Calculated properties

Q: What does transition-state theory on optB88-vdW//r2SCAN+rVV10 give for the reaction SiMe2(nOct)(NMe2) → SiMe2(nOct)* + NMe2* (SiMe2(nOct)(NMe2) = (dimethylamino)dimethyl(octyl)silane) on bare Mo(110) (1.54 nm² cell, gas at 10 Pa) (remark: r2SCAN+rVV10 missed its lab check on sticking probabilities; crowded by its periodic images; the product can fall back, so it assumes a further step that takes 1 s; with estimated vibrations)?
A: The log10 of the net rate per site in s⁻¹, ignoring competing reactions (150 °C) is 2.7, the log10 of the net rate per site in s⁻¹, ignoring competing reactions (250 °C) is 3.4, the log10 of the net rate per site in s⁻¹, ignoring competing reactions (350 °C) is 2.2 and the log10 of the net rate per site in s⁻¹, ignoring competing reactions (450 °C) is -0.4.

Task: estimate the rev-vdW-DF2 result for the reaction Ta((CH3)3CN)(N(CH3)2)3* → Ta((CH3)3CN)(CH3NCH2)(N(CH3)2)2* + H* on Al-terminated Al3Ta(110) precovered with 15.1 H per nm² (A = 1.86 nm²).
Answer: C-H distance in the transition state (breaking bond) 1.92 Å, magnitude of the transition state's imaginary frequency (rigid slab) 414 cm-1, net Bader charge on the adsorbate in the transition state -0.80 e and zero-point correction to the forward barrier -0.21 eV

Task: estimate the PBE0-D3(BJ)//ωB97X-D3(BJ) result for the gas-phase ion-pair formation e⁻ + GaH2(OSiMe3) → GaH(OSiMe3)⁺ (rearranged) + H⁻ + e⁻ (remark: not checked against measurements).
Answer: thermochemical threshold energy at 0 K 9.37 eV

Q: What does hybrid DFT (HSE06) give for substitutional Zr–Te vacancy complex, with Zr at the Mo site, in freestanding monolayer 2H-MoTe2 (remark: such sites, shapes and spins missed their lab check)?
A: The distance from the Zr atom to its nearest neighbour, Te (charge -1) is 2.80 Å, the Bader charge of the Zr atom (charge -1) is 1.55 e, the distance from the Zr atom to its nearest neighbour, Te (charge -2) is 2.82 Å and the Bader charge of the Zr atom (charge -2) is 1.56 e.

Task: estimate the LAK on r2SCAN geometries result for an In atom (bonded to 6 O; 3.67 Å from the defect) at interstitial H (charge -1; as H on metal; nearest metals Zn at 1.7 Å, In at 1.9 Å, In at 2.9 Å, Zn at 3.1 Å and In at 3.5 Å) in a-In–Ga–Zn–O with cation ratio In:Ga:Zn = 5:1:3 (remark: such values missed their lab check, which had only other elements; a learned potential made the glass; usually not the lowest form at this charge; includes a lasting rearrangement of the glass).
Answer: quadrupole coupling C_Q of ¹¹⁵In -114 MHz

Q: What does hybrid DFT (HSE06) give for interstitial As in zinc-blende InP (F-43m)?
A: The distance from the As atom to its nearest neighbour, P (charge +3) is 2.47 Å.

Q: What does one-shot HSE06 on r2SCAN+rVV10 orbitals and geometries give for an unsupported (110) nanosheet comprising 2 cationic layers of t-HfO2 (P42/nmc) (indexed with a = 3.6 Å, b = 3.6 Å, c = 5.2 Å, no adsorbates, symmetry imposed) (remark: not checked against measurements; keeps its phase only while its symmetry is held; the k-mesh can miss a band edge)?
A: The electron affinity (from the bulk band edge, mean of both faces) is 2.04 eV.

Q: What does r2SCAN with a full core hole give for an O atom (neighbours Ga at 1.81 Å (which has 4 O), In at 2.06 Å (6 O), In at 2.30 Å (6 O); 2.9 Å from the defect) at an O vacancy (charge 0; the missing O was bonded to 1 In and 2 Ga; nearest metals Ga at 1.6 Å, In at 2.2 Å, Ga at 3.1 Å, Ga at 3.7 Å and In at 3.8 Å) in amorphous In-Ga oxide (In:Ga = 1:1) (1 eV broadening, energy scale calibrated to ZnO's measured peak) (remark: not checked against measurements; a learned potential made the glass)?
A: The peak cross-section of the O K-edge absorption (1st of 3 peaks) is 1.31 Mb, the peak cross-section of the O K-edge absorption (2nd of 3 peaks) is 0.87 Mb and the peak cross-section of the O K-edge absorption (3rd of 3 peaks) is 0.42 Mb.

Q: What does ωB97M-V/SMD//B3LYP-D4 give for F⁻-induced Si–Si bond scission in the silicon model cluster Si(OH)3–SiH3 in water (1 further explicit water, etchant at 1 mol/L, associative path) (remark: this method missed its lab check; with so few waters the separated reactants lie too high, so the etchant seems too reactive)?
A: The Gibbs energy of the reactant complex relative to the separated reactants (25 °C) is -14.4 kJ/mol, the Gibbs energy of the first transition state relative to the separated reactants (Si-F forms, 25 °C) is 1.4 kJ/mol, the Gibbs energy of the intermediate relative to the separated reactants (adduct, 25 °C) is -15.0 kJ/mol, the Gibbs energy of the second transition state relative to the separated reactants (Si-Si breaks and H transfer, 25 °C) is -5.2 kJ/mol and the Gibbs energy of the product complex relative to the separated reactants (25 °C) is -120.3 kJ/mol.

Q: What does HSE06 on r2SCAN geometries give for an O atom (bonded to 1 In, 1 Ga and 1 Zn; 3.21 Å from the defect) at interstitial H (charge -1; as H on metal; nearest metals In at 1.7 Å, Zn at 1.9 Å, Ga at 2.3 Å, Ga at 2.9 Å and In at 3.3 Å) in a-In–Ga–Zn–O with cation ratio In:Ga:Zn = 1:3:2 (remark: such values missed their lab check; a learned potential made the glass; usually not the lowest form at this charge)?
A: The quadrupole coupling C_Q of ¹⁷O is 4.65 MHz.

Task: estimate the RPBE ΔSCF on r2SCAN+rVV10 geometries result for a C atom (bonded to 2 H and 2 C; one of 2 alike) of intact adsorbed tricarbonyl(1,3-cyclohexadiene)ruthenium on bare, unpassivated (100) TiN (θ = 0.86 nm⁻²) (remark: its lab check passed, but had no case like this; the hole is probably overscreened in this small cell; a charge-transfer final state, so the main line may lie higher).
Answer: core-level C 1s binding energy (from the Fermi level, calibrated to one measured line) 285.64 eV

Q: What does ωB97M(2)//PBE0-D3(BJ) give for the gas-phase reaction SiH2I2 + H2O → SiH2I(OH) + HI (remark: not checked against measurements; the barrier from the reactants' complex may be much higher)?
A: The activation enthalpy at 298 K (one step, from separated reactants) is 46.1 kJ/mol.

Q: What does r2SCAN with HSE06 band edges give for In-site Hf (Hf_In) in bixbyite indium oxide (at the 24d position, 6 × O at ⟨d⟩ = 2.19 Å, all Δμ = 0 relative to the elements) (remark: not checked against measurements)?
A: The formation energy with Fermi level in mid gap is -6.78 eV and the most stable charge with Fermi level in mid gap is 1 e.

Q: What does HSE06 on r2SCAN+rVV10 geometries give for an isolated slab with 4 metal-atom layers built from bulk ferroelectric Pca21 Hf0.5Zr0.5O2 in the (011) orientation (P ∥ c, alternating Hf/Zr planes, 1 × (OH⁻ on the P+ face, H⁺ on the P− face) adsorbed per 37 Å²) (remark: not checked against measurements; sensitive to the arrangement of H; the k-mesh can miss a band edge)?
A: The electron affinity (from the bulk band edge, polarization's positive face) is 2.38 eV and the electron affinity (from the bulk band edge, polarization's negative face) is 1.11 eV.

Q: What does B2GP-PLYP-D3(BJ)//ωB97X-D3(BJ) give for the dipolar dissociation (DD) channel e⁻ + HOCl → H⁻ + [ClO]⁺ + e⁻ (gas phase) (remark: not checked against measurements)?
A: The thermochemical threshold energy at 0 K is 14.16 eV.

Task: estimate the harmonic transition-state theory on RPBE//rev-vdW-DF2 result for the reaction Mo(N(CH3)2)2* + H* → Mo(N(CH3)2)* + HN(CH3)2* on Mo/N-terminated β-Mo2N(001) (remark: the saddle is only one stage's, and another may be higher; DFT didn't follow the whole path).
Answer: log10 of the forward rate constant in s⁻¹ (200 °C, per site at unit coverages) -4.4, log10 of the forward rate constant in s⁻¹ (300 °C, per site at unit coverages) -1.3, log10 of the forward rate constant in s⁻¹ (400 °C, per site at unit coverages) 0.9 and log10 of the backward rate constant in s⁻¹ (300 °C, per site at unit coverages) 6.3